Q: What does r2SCAN+rVV10 give for the ligand transfer F* + AlCl(CH3)2 → CH3* + AlFCl(CH3), which hands CH3 to a top Sc atom (originally bonded to 5 F; already with 1 CH3 in place of as many F) on ScF3(100) slab at its fivefold-coordinated site (1.62 nm² cell) (remark: other bonds change too; the product has a lower form)?
A: The length of the new C-Sc bond in the product is 2.32 Å.